{"formula": "Ti4CO", "sg": "P2/m, #10", "xc": "MS0", "theoretical energy gap [eV]": 0.00}
{"formula": "Hf3C", "sg": "Immm", "xc": "MS1", "density of states within about 0.2 eV of the Fermi energy [states/eV per atom]": 0.795, "average vF [10⁵ m/s]": 3.093}
{"formula": "Ga4AlAsSb4", "sg": "R3m", "xc": "DFT-PBEsol", "lowest ω_opt(Γ) (< 0 if imaginary) [cm^-1]": 33.19}
{"formula": "Y2SH4", "sg": "R-3m, #166", "xc": "PET-OMat-S+D3(BJ) (machine-learned potential)", "bulk modulus K [GPa]": 90}
{"formula": "RuSbAs", "sg": "Pmn21, #31", "xc": "HSE12", "theoretical lowest direct bandgap [eV]": 1.479}
{"formula": "Pb3MgS4", "sg": "Amm2", "xc": "DFT-r2SCAN", "crystal density [g/cm^3]": 6.338, "mean nearest-neighbour distance [Å]": 2.631, "cell length a [Å]": 8.318, "lattice parameter b [Å]": 3.983, "length of lattice vector c [Å]": 12.24, "Mg-site bond distance averaged over the first neighbor shell [Å]": 2.444}
{"formula": "TaRuAl", "sg": "I4mm", "xc": "PET-MAD-S 1.6 (machine-learned potential)", "volume [Å3/atom]": 15.2}
{"formula": "ordered Mg0.25Zn0.75Se0.75Te0.25", "sg": "Amm2, #38", "case": "(001) in-plane biaxial strain of -1.5%", "xc": "DFT-PBEsol", "energy difference ΔE with respect to the unstrained lattice [meV/atom]": 2.298, "half-trace of the in-plane stress tensor (compression negative) [GPa]": -1.011}
{"formula": "coloradoite (HgTe)", "case": "under uniaxial strain of -1.5% in the [110] direction", "xc": "PET-MAD-S 1.6 (machine-learned potential)", "energy difference ΔE with respect to the unstrained lattice [meV/atom]": 0.802, "uniaxial stress (tension positive) [GPa]": -0.477}
{"formula": "SnCuLiMgSe4", "sg": "I-4, #82", "xc": "PET-OMAD-S (machine-learned potential)", "volume [Å3/atom]": 24.2}
{"formula": "Cd2HgZnTe4", "sg": "Pmm2", "xc": "DFT-r2SCAN", "hole eff. mass (directional harmonic avg.) [m0]": 0.166}
{"formula": "Co2LiGe", "sg": "I4/mmm, #139", "xc": "WC", "density of states within about 0.4 eV of the Fermi energy [states/eV per atom]": 0.869}
{"formula": "Tl3YAc2Te6", "sg": "C2/m, #12", "xc": "DFT-HSE06", "theoretical energy gap [eV]": 1.62}
{"formula": "Ni4RhTa", "sg": "F-43m, #216", "case": "(001) in-plane biaxial strain of -0.75%", "xc": "DFT-HSE06", "volume [Å3/atom]": 11.8}
{"formula": "Ti2VSi2", "sg": "P4/mbm", "case": "+1% uniaxial strain along [110]", "xc": "LDA (VWN)", "density of states within about 0.2 eV of the Fermi energy [states/eV per atom]": 0.570}
{"formula": "Pt5Os", "sg": "Cmmm, #65", "xc": "DFT-r2SCAN", "remark": "without LO-TO splitting", "top zone-centre optical mode [cm^-1]": 188}
{"formula": "CuRhRuNb", "sg": "Pmmm, #47", "xc": "DFT-r2SCAN", "density of states within about 0.2 eV of the Fermi energy [states/eV per atom]": 0.893, "average vF [10⁵ m/s]": 2.861, "intraband plasma frequency ωp (isotropic average) [eV]": 4.486, "⟨ρλ⟩ (orientational average) [10⁻¹⁶ Ω m²]": 9.417}
{"formula": "AlInO3", "sg": "R3m, #160", "case": "P = 6 GPa", "xc": "MN12-SX", "theoretical energy gap [eV]": 3.54}
{"formula": "Al7InN5AsP2", "sg": "Pm, #6", "case": "under uniaxial strain of +2% in the [010] direction", "xc": "DFT-r2SCAN", "longest P bond length in the first coordination shell [Å]": 2.408}
{"formula": "CaZrSb", "sg": "P4/nmm", "xc": "DFT-HSE06", "remark": "doubtful: it includes the strain energy of another functional's geometry", "heat of formation [eV atom⁻¹]": -0.89}
{"formula": "Ti6HfNb2In3", "sg": "Cmmm", "xc": "DFT-PBEsol", "lowest ω_opt(Γ) (< 0 if imaginary) [cm^-1]": 43.72}
{"formula": "PbV2", "sg": "I4/mmm, #139", "case": "fixed Ta2Pb cell", "xc": "DFT-HSE06", "density of states within about 0.2 eV of the Fermi energy [states/eV per atom]": 0.560, "average vF [10⁵ m/s]": 3.757}
{"formula": "AlGaScN3", "sg": "I4mm, #107", "case": "under uniaxial strain of -0.8% in the [001] direction", "xc": "PBE0", "theoretical lowest direct bandgap [eV]": 2.738}
{"formula": "ZnNiIrNb", "sg": "I-4m2, #119", "xc": "DFT-PBEsol", "heat of formation [eV atom⁻¹]": -0.38}
{"formula": "Pt6SnZr", "sg": "Fm-3m, #225", "xc": "TM", "density of states within about 0.4 eV of the Fermi energy [states/eV per atom]": 0.281, "excess enthalpy over a mechanical mixture of Pm-3m ZrPt3 and Pm-3m SnPt3 [meV/atom]": 30.89}
{"formula": "V2NbMoC3", "sg": "R3m", "xc": "SevenNet-l3i5 (machine-learned potential)", "bulk modulus K [GPa]": 217}
{"formula": "TiTaCN", "sg": "Pmm2, #25", "xc": "PET-OMat-S (machine-learned potential)", "heat of formation [eV atom⁻¹]": -0.76}
{"formula": "AuTa", "sg": "P4/nmm, #129", "case": "uniaxial ε_[100] = +2.4%, ε⊥ = 0", "xc": "DFT-PBEsol", "lowest ω_opt(Γ) (< 0 if imaginary) [cm^-1]": 41.70}
{"formula": "MnAlSn", "sg": "Pnma", "case": "+1.6% biaxial strain in the (001) plane", "xc": "DFT-HSE06", "theoretical energy gap [eV]": 1.74}
{"formula": "PtCaN", "sg": "P42/mmc, #131", "xc": "DFT-r2SCAN", "intrinsic resistivity at 300 K [μΩ·cm]": 5.0}
{"formula": "InBPSb", "sg": "R3m", "case": "-1.5% uniaxial strain along [0001], other dimensions held", "xc": "DFT-PBEsol", "energy difference ΔE with respect to the unstrained lattice [meV/atom]": 3.075, "uniaxial stress (tension positive) [GPa]": -2.879}
{"formula": "ordered RuGa0.5Al0.5", "sg": "P4/mmm, #123", "xc": "SG4", "volume [Å3/atom]": 13.3}